formula & space group & system & method & result \\
\hline
Rb$_{2}$Mn$_{3}$O$_{4}$ & Ibam, No. 72 & temperature: 300 & HSE06 & four-phonon scattering fraction for heat-carrying phonons at 300 K (BTE, HSE06) 17.3 %; thermal-conductivity-weighted median phonon mean free path at 300 K from HSE06 BTE calculations 2.7 nm \\
tetragonal CuCr$_{2}$O$_{4}$ & I4$_{1}$/amd, No. 141 & temperature: 300 & HSE06 & four-phonon scattering fraction for heat-carrying phonons at 300 K (BTE, HSE06) 7.0 %; thermal-conductivity-weighted median phonon mean free path at 300 K from HSE06 BTE calculations 17.6 nm \\
Y$_{4}$CuTe$_{3}$ & R$\bar{3}$m, No. 166 & temperature: 300 & HSE06 & four-phonon scattering fraction for heat-carrying phonons at 300 K (BTE, HSE06) 11.8 %; thermal-conductivity-weighted median phonon mean free path at 300 K from HSE06 BTE calculations 12.2 nm \\
ThHf$_{2}$N$_{4}$ & Pnma, No. 62 & temperature: 300 & HSE06 & four-phonon scattering fraction for heat-carrying phonons at 300 K (BTE, HSE06) 7.6 %; thermal-conductivity-weighted median phonon mean free path at 300 K from HSE06 BTE calculations 16.2 nm \\
In$_{2}$GeTe & I$\bar{4}$2d, No. 122 & temperature: 300 & HSE06 & four-phonon scattering fraction for heat-carrying phonons at 300 K (BTE, HSE06) 19.0 %; thermal-conductivity-weighted median phonon mean free path at 300 K from HSE06 BTE calculations 96.7 nm \\
Bi$_{8}$Te$_{3}$ & R$\bar{3}$m, No. 166 & - & HSE06+D3 & four-phonon scattering fraction for heat-carrying phonons at 300 K (BTE, HSE06) 10.9 %; thermal-conductivity-weighted median phonon mean free path at 300 K from HSE06 BTE calculations 23.7 nm \\
MgMnTe$_{2}$ & P$\bar{4}$m2, No. 115 & temperature: 300 & HSE06 & four-phonon scattering fraction for heat-carrying phonons at 300 K (BTE, HSE06) 24.8 %; thermal-conductivity-weighted median phonon mean free path at 300 K from HSE06 BTE calculations 259.3 nm \\
LiMnVO4 & P4122 & temperature: 300, grain: 50 & HSE06 & four-phonon scattering fraction for heat-carrying phonons at 300 K (BTE, HSE06) 14.9 %; thermal-conductivity-weighted median phonon mean free path at 300 K from HSE06 BTE calculations 8.1 nm; κ$_{L}$/κ$_{L}$,bulk for a grain size of 50 nm (HSE06, 300 K) 85.5 % \\
NiPtF6 & R-3 & temperature: 300 & HSE06 & four-phonon scattering fraction for heat-carrying phonons at 300 K (BTE, HSE06) 8.0 %; thermal-conductivity-weighted median phonon mean free path at 300 K from HSE06 BTE calculations 36.4 nm \\
Na$_{4}$GaAl$_{2}$Si$_{3}$O$_{12}$Cl & Cc, No. 9 & temperature: 300 & HSE06 & four-phonon scattering fraction for heat-carrying phonons at 300 K (BTE, HSE06) 13.5 %; thermal-conductivity-weighted median phonon mean free path at 300 K from HSE06 BTE calculations 97.3 nm \\
Hg2SnSiAs4 & I-4 & temperature: 300 & HSE06 & four-phonon scattering fraction for heat-carrying phonons at 300 K (BTE, HSE06) 24.1 %; thermal-conductivity-weighted median phonon mean free path at 300 K from HSE06 BTE calculations 55.3 nm \\
MoBr$_{3}$ & P6$_{3}$/mcm, No. 193 & temperature: 300 & HSE06+D3 & four-phonon scattering fraction for heat-carrying phonons at 300 K (BTE, HSE06) 30.9 %; thermal-conductivity-weighted median phonon mean free path at 300 K from HSE06 BTE calculations 9.2 nm \\
BaFeTeO$_{6}$ & C2, No. 5 & temperature: 300 & HSE06 & four-phonon scattering fraction for heat-carrying phonons at 300 K (BTE, HSE06) 5.7 %; thermal-conductivity-weighted median phonon mean free path at 300 K from HSE06 BTE calculations 21.2 nm \\